Simulation summary

Crystal & Symmetry & Functional & Barium 5p occupation number per atom & Mean energy of the filled barium 5p states measured from the Fermi level [eV] & Cobalt 3d occupation number per atom & Mean energy of the filled cobalt 3d states measured from the Fermi level [eV] & Nickel 3d occupation number per atom & Mean energy of the filled nickel 3d states measured from the Fermi level [eV] \\
\hline
tetragonal NiCoBaP2 & I-4m2 & DFT-r2SCAN & 6.0 & -13.87 & 7.9 & -2.69 & 8.9 & -2.68 \\